formula	system	method	remark	¹⁷O quadrupolar coupling constant C_Q [MHz]
underdense amorphous InGaZnO4 of density 5.53 g/cm³	O atom (bonded to 2 Ga and 1 Zn at 1.80 to 2.03 Å), defect-free quenched configuration #1	LAK on r²SCAN geometries	such values missed their lab check; a learned potential made the glass	4.22